DFT results

compound; system; functional; mean separation of the defect's oxygen atom from 3 neighbouring aluminum atoms [Å]
wurtzite AlN; O interstitial defect (O_i), charge state -2, C_3v symmetry; RPBE at r2SCAN's lattice; 1.825